First-principles data

compound; space group; method; energy of mixing from GaSb and AlSb in the F-43m structure [meV/atom]
AlGaSb2; P-4m2; PBEsol+D3(BJ); 3.695